{"compound": "trigonal Cs4RhAuC4", "space_group": "P-3m1", "method": "GGA-PBEsol", "electron effective mass [m₀]": 0.44}
{"compound": "rhombohedral Nb4Te3", "space_group": "R-3m", "method": "LDA", "calculated band gap [eV]": 0.00}
{"compound": "orthorhombic HfSiO4", "space_group": "Fmmm", "system": "uniaxial [010] strain of -1.6%", "method": "MACE-MPA-0 (machine-learned potential)", "strain energy [meV per atom]": 0.960, "axial stress under uniaxial loading (tensile positive) [GPa]": -0.784}
{"compound": "InPS4", "space_group": "I-4", "system": "-0.75% biaxial strain in the (100) plane", "method": "r²SCAN", "strain energy [meV per atom]": 0.430, "half-trace of the in-plane stress tensor (compression negative) [GPa]": -0.379}
{"compound": "monoclinic CuIn2Al3O8", "space_group": "Cm", "system": "(001) biaxial strain, ε = -1%", "method": "LDA", "average volume per atom [Å3/atom]": 10.7}
{"compound": "trigonal TiO2", "space_group": "P3_121", "system": "in the GeO2 lattice", "method": "HSEsol", "calculated direct band gap [eV]": 5.361, "measured": "unstrained TiO2 (anatase, I41/amd): smallest direct gap 3.5 eV"}
{"compound": "rhombohedral ordered Sn0.25Ge0.75", "space_group": "R3m", "method": "GGA-PBE", "E_f [eV/atom]": 0.04}
{"compound": "Ga2STe2", "system": "2D form", "method": "HSE03", "remark": "doubtful: this k-mesh is coarse for a metal", "workfunction [eV]": 5.64}
{"compound": "MgCdAl4O8", "space_group": "F-43m", "method": "GGA-PBEsol", "E_f [eV/atom]": -2.77}
{"compound": "Pb2CGe", "space_group": "P-6m2", "method": "LDA", "electronic DOS in a window of about ±0.2 eV centered on the Fermi energy [states/eV per atom]": 0.840}
{"compound": "Ti7Nb2", "space_group": "P-6m2", "system": "-0.8% uniaxial strain along [0001]", "method": "GGA-PBE", "electronic DOS in a window of about ±0.2 eV centered on the Fermi energy [states/eV per atom]": 1.304, "strain energy [meV per atom]": 0.968, "axial stress under uniaxial loading (tensile positive) [GPa]": -1.643}
{"compound": "HfZrTiN3", "space_group": "P-6m2", "system": "+1% biaxial strain in the (0001) plane", "method": "PET-OMAD-S (machine-learned potential)", "average volume per atom [Å3/atom]": 11.0}
{"compound": "tetragonal ordered Nb0.5Ta0.5Si", "space_group": "P4/mmm", "method": "PET-OMat-S (machine-learned potential)", "lowest optical-branch frequency at the BZ center (negative for an imaginary mode) [cm^-1]": -76.10}
{"compound": "O1-LiTiS2", "method": "GGA-PBEsol", "E_f [eV/atom]": -1.51}
{"compound": "tetragonal In2NSb", "space_group": "P-4m2", "method": "PET-MAD-S 1.6 (machine-learned potential)", "remark": "without LO-TO splitting", "highest-frequency Γ mode without LO–TO splitting [cm^-1]": 404}
{"compound": "SnGeSb4Te8", "system": "2D form, +1% in-plane biaxial strain", "method": "HSE06", "ionization potential (IP) [eV]": 4.90}
{"compound": "ZnTe", "method": "LDA", "calculated direct band gap [eV]": 1.289, "measured": "band gap 2.25 eV (sphalerite, at Γ)"}
{"compound": "Hg2ZnS3", "space_group": "P3m1", "method": "Stillinger-Weber (force field)", "average volume per atom [Å3/atom]": 23.2}
{"compound": "Sr2HfRuO6", "space_group": "P4/mcc", "method": "GGA-PBEsol", "net magnetic moment μ [μB/atom]": 0.00}
{"compound": "monoclinic Cu2CdSnO4", "space_group": "C2/m", "system": "(100) biaxial strain, ε = -3.6%", "method": "GGA-PBEsol", "remark": "doubtful: the gap is so narrow that the bands may be crossed or inverted", "calculated direct band gap [eV]": 0.416}
{"compound": "MoS2", "system": "2D form", "method": "HSE06@PBE", "calculated direct band gap [eV]": 2.387}
{"compound": "monoclinic KLaSiS4", "space_group": "P2_1/m", "system": "(001) biaxial strain, ε = +1.2%", "method": "r²SCAN", "strain energy [meV per atom]": 1.400, "half-trace of the in-plane stress tensor (compression negative) [GPa]": 0.787}
{"compound": "cubic CuBr", "space_group": "Pa-3", "system": "at 6 GPa", "method": "GFN1-xTB (tight binding)", "lowest optical-branch frequency at the BZ center (negative for an imaginary mode) [cm^-1]": 44.74}
{"compound": "hexagonal Ba3FeN3", "space_group": "P6_3/m", "system": "(0001) biaxial strain, ε = -4.5%", "method": "GGA-PBEsol", "electronic DOS in a window of about ±0.4 eV centered on the Fermi energy [states/eV per atom]": 0.352, "highest spin moment of any atom [μ_B]": 1.409, "strain energy [meV per atom]": 31.45, "half-trace of the in-plane stress tensor (compression negative) [GPa]": -6.136}